Computed values

Formula & Space group & Case & Functional & Remark & Result \\
\hline
gaseous Ti(NHMe)(NMe2)3 & - & name: tris(dimethylamido)(methylamido)titanium & ωB97M-V without VV10//ωB97X-D3(BJ) & - & permanent electric dipole moment 0.48 D \\
a single Bi adatom on Mo(100) & - & - & PBEsol & - & nearest-neighbour distance to Mo at the saddle point for the most facile hop 2.76 Å; adatom z coordinate at the saddle point of the easiest hop, with the clean surface's topmost atom at z = 0 2.19 Å; QTAIM (Bader) charge at the saddle point of the lowest-barrier hop -0.30 e; abs(ms) of the adatom from Hirshfeld partitioning, saddle point of the lowest-barrier hop 0.00 μ_B \\
diamond cubic Si & Fd-3m & In on Si's site next to interstitial Cr, in its lowest form at each charge & r2SCAN & - & trace of the relaxation volume tensor for q = +1, EF at the VBM 17.6 Å^3; charge-state +1 relaxation volume, Fermi level pinned to the conduction band edge 14.7 Å^3; minimum dE_f/dε over defect orientations for biaxial tensile strain in the (001) plane, q = +1, EF at the VBM -154 meV/%; maximum dE_f/dε over defect orientations for biaxial tensile strain in the (001) plane, q = +1, EF at the VBM -95 meV/%; strain derivative of the defect formation energy for uniaxial stress along [110] (tensile strain positive), charge state +1, EF at the VBM, minimum over defect orientations -90 meV/%; max. dE_f/dε over orientations (uniaxial stress ∥ [110], tensile ε > 0, q = +1, EF = E_VBM) -15 meV/% \\
WO2Cl2 adsorbate on tetragonal WSi2(112) (Si termination) precovered with N(CH3)2 at 4.0 nm⁻² & - & 1.24 nm² of surface per periodic cell & RPBE//rev-vdW-DF2 & the same calculation in rev-vdW-DF2 missed its lab check on clean surfaces; the surface itself rearranges; the layer rearranges into a higher form than its reference, and a lower one may exist & binding energy to the surface (negative if bound) 1.39 eV \\
a-In-Ga-O (cation ratio In:Ga = 1:5) & - & O atom (bonded to 3 Ga at 1.83 to 1.95 Å) (the 3rd highest in coupling of 3 such), quenched structure 7, no defects & r2SCAN & such values missed their lab check; a learned potential made the glass & ¹⁷O quadrupolar coupling constant C_Q 4.47 MHz; quadrupolar asymmetry parameter ηQ 0.36 \\
wurtzite GaN & - & Co atom occupying a Ga lattice site (CoGa), charge state +2, free-carrier scattering neglected, defect concentration 1 × 10²⁰ cm⁻³, directionally averaged & r2SCAN + T-matrix and Boltzmann transport & this method missed its lab check on dopants that give free carriers; the defect's scattering is probably a little low; the change in the bonds probably reaches beyond the atoms calculated & lattice thermal conductivity κL at 300 K including only the force-constant perturbation of the defect 163 W/m-K \\
H-covered InN(0001) & - & reaction SiH2(g) + H* → SiH3* (insertion in a surface bond) at a surface In atom, H on three top atoms in four, 1.30 nm² cell & HSE06-D3(BJ)//r2SCAN+rVV10 & not checked against measurements; a structure isn't fully relaxed & adsorption energy before reaction, E(adsorbed) − E(separated) -2.19 eV; energy of the product at the best site found, relative to the separated reactants -3.23 eV \\
orthorhombic antipolar Hf0.25Zr0.75O2 (space group No. 61, Pbca) containing gallium on 6.25% of its cation sites and charge-balancing oxygen vacancies on 1.56% of its O sites & - & zero external stress, random alloy modelled by one Zr23Hf7Ga2O63 SQS & PBEsol & not checked against measurements & shortest pseudocubic lattice parameter 5.007 Å; second-longest pseudocubic lattice parameter 5.066 Å; largest pseudocubic lattice parameter 5.221 Å \\
first intermediate in the aqueous cleavage of the Si-Ge bond of Si(GeH3)3-GeH3 (a cluster model of SiGe) by F⁻ with NH4⁺ & - & 3 further explicit waters, etchant at 1 mol/L, its parts already together, associative path; at this point: adduct & ωB97M-V/SMD//B3LYP-D4 & - & WBI of the Si–Ge bond to the leaving group 0.95; intrinsic atomic orbital (IAO) charge on the Si center 0.38 e; net atomic charge of the leaving Ge from IAO population analysis 0.21 e; Wiberg bond order (WBO) of the new silicon–fluorine bond 0.29 \\
Si vacancy near the SiO2/4H-SiC interface on the polar faces (model 3) & - & depth 5.8 Å in 4H-SiC from interface 1, Si-face (0001) 4H-SiC/SiO2, 4-fold C-coordinated site & TASK & one site in one model; the defect moves or rebonds away from this site; includes a wider rearrangement of the stack; the same calculation in HSE06 missed its lab check & position of the +2/+1 charge transition level relative to the valence-band maximum of 4H-SiC 1.10 eV; position of the +1/0 charge transition level relative to the valence-band maximum of 4H-SiC 1.86 eV \\
H-decorated •Ge≡Ge_3 center in the near-interface region of a GeO2/Ge(110) stack & - & 0.9 Å from interface 1 on the Ge side & HSE06 & one site in one model; shallow levels aren't counted; a lower structure may be missing & stable charge state throughout the Ge band gap 0.00 e \\
(111) surface of germanium with every outermost atom terminated by a single hydrogen atom & - & etch step (*Ge)SiH(OH)2 + HCl(g) → *GeH + SiHCl(OH)2(g) (HCl breaking the last Si-Ge back bond), computational cell spanning 1.25 nm² in the surface plane & HSE06-D3(BJ)//r2SCAN+rVV10 & r2SCAN+rVV10 missed its lab check on barriers & E(TS) − E(adsorbed reactants) 1.27 eV; transition-state energy relative to the separated reactants 0.92 eV; E(TS) − E(adsorbed products) 1.77 eV \\
complex of AlClF2 with SiF(CH3)3 formed when AlF3 and SiCl(CH3)3 exchange ligands in the gas phase & - & multiplicity = 1 & PBE0-D3(BJ)//ωB97X-D3(BJ) & not checked against measurements & relative enthalpy at 298 K (vs. separated reactants) -117.1 kJ mol⁻¹ \\
substitutionally Cl-doped HfS2 (P-3m1, 5.56% of S sites, 1.7×10²¹ cm⁻³) & - & layered bulk, neutral dopants in a periodic supercell, undoped r2SCAN+rVV10 lattice parameters, without SOC & TASK on r2SCAN+rVV10 geometries & not checked against measurements & number of conduction electrons per impurity atom 1 \\
a-Al3O3N & - & reaction Al-N + NH3 → Al-NH2 + H-N of one molecule with one Al-N bond, one typical bond, r(Al–N) = 1.92 Å, CN(attacked Al) = 2 O + 2 N, CN(leaving N) = 4 Al, θ at N = 100°, 101°, 113° relative to the bond & PBE0-D3(BJ) on r2SCAN+rVV10 geometries & barely checked against measurements; a learned potential made the glass; other bonds change too; probably about 0.2 eV too low, to judge by coupled cluster on molecules; the search is unsure in glasses with a metal; includes a lasting rearrangement of the glass & energy of the activated complex relative to the free gas and the bare glass 3.21 eV \\
a-In-Zn-O (cation ratio In:Zn = 1:2) & - & In atom (bonded to 6 O; 2.59 Å from the defect) at interstitial H (charge -1; as a hydroxyl; nearest metals In at 2.5 Å, In at 2.6 Å, In at 2.8 Å, In at 2.9 Å and In at 3.3 Å) & r2SCAN & such values missed their lab check, which had only other elements; a learned potential made the glass; metals trap two of the electrons, and in HSE06 such forms are almost never as stable as charge +1; includes a lasting rearrangement of the glass; the sign means little, as η is near 1 & ¹¹⁵In quadrupolar coupling constant C_Q -157 MHz; quadrupolar asymmetry parameter ηQ 0.93 \\
gaseous Mo(NHSi(NH2)3)(N(CH3)2)3 & - & - & PBE0-D3(BJ)//ωB97X-D3(BJ) & a ground state's spin is unsure & ΔEST (triplet minus singlet) 1.4 kJ mol⁻¹ \\
surface step CH3C(O)CHCCCH* + O* → CH2C(O)CHCCCH* + OH* on the (100) face of rhodium & - & - & rev-vdW-DF2 & not checked against measurements & surface reaction energy ΔE, each adsorbate in its own cell -0.21 eV \\
IrO2 & P4_2/mnm, No. 136 & vacancy-mediated migration of Sb, occupying the Ir lattice site, associated with a missing Ir atom & PBEsol on r2SCAN geometries & not checked against measurements; a structure wasn't relaxed in its final electronic state & solute–vacancy binding energy (positive = attractive) 0.37 eV \\
(101) surface of α-cristobalite SiO2 with 4.9 Q³ silanols per nm² & - & reaction O-GaEt2* + H2O2 → O-GaEt(OOH)* + C2H6 (co-reactant's ligand exchange; following O-H* + GaEt3 → O-GaEt2* + C2H6; the grafted Ga is bonded to one O and one OH of the surface), calculated in a cell of 1.63 square nanometers & HSE06-D3(BJ)//r2SCAN+rVV10 with a ωB97M-V cluster correction & r2SCAN+rVV10 missed its lab check on barriers & E(TS) − E(adsorbed reactants) 1.29 eV; transition-state energy relative to the separated reactants 0.52 eV; E(TS) − E(adsorbed products) 1.36 eV \\
monoclinic HfO2 & P21/c & C on O's site next to Si on Hf's site, on the O site with 4 Hf neighbours at a mean 2.20 Å, net spin 0 μB at charge 0 and 1 μB at charge -1 & r2SCAN & it has rearranged away from the named sites; one charge is never the lowest (negative U); a lower electronic state was found; such energies were too low in their lab check & vertical absorption energy for exciting an electron from the defect at charge -1 to the conduction band 3.97 eV \\
gold ad-atom on a free-standing MoSi2N4 sheet one layer thick & - & - & r2SCAN+rVV10+SOC & such values missed their lab check & transition level ε(0/+) measured from the VBM -0.19 eV; donor ionization energy (0/+) 2.09 eV; (+1/0) transition level referenced to vacuum -5.66 eV; acceptor ionization energy (-/0) 1.07 eV; transition level ε(-/0) measured down from the CBM 0.83 eV; (0/-1) transition level referenced to vacuum -4.40 eV \\
BN & F-43m, No. 216 & Al interstitial defect (Al_i), in the lowest-energy configuration along its migration path & PBEsol & not checked against measurements & trace of the relaxation volume tensor for q = +3, EF at the VBM 16.3 Å^3; charge-state +3 relaxation volume, Fermi level pinned to the conduction band edge 17.6 Å^3 \\
Si2N2O (amorphous, surface groups per nm²: 1.7 NH2, 3.4 OH, 3.4 NH) & - & etch step (*N)(*O)2Si(NH2) + HCl(g) → (*O)2SiCl(NH2) + *NH (HCl breaking the Si-N back bond), at the Si atom initially bonded to two O (1.63, 1.64 Å) and two N (1.71, 1.72 Å), 1.72 Å bond cleaved, 1.18 nm² surface cell & transition-state theory on rev-vdW-DF2//r2SCAN+rVV10 & r2SCAN+rVV10 missed its lab check on barriers; a proton is already shared or passed in the adsorbed state; its edge-sharing tetrahedra may be unusually reactive; one patch of a glass that a learned potential made; one site of one small amorphous model; the surface is metastable, as it has a lower form & log10 of the elementary-step rate constant in s⁻¹ from the adsorbed state at T = 25 °C -7.7; log10 of the elementary-step rate constant in s⁻¹ from the adsorbed state at T = 250 °C 1.2; log10 of the elementary-step rate constant in s⁻¹ from the adsorbed state at T = 600 °C 6.0 \\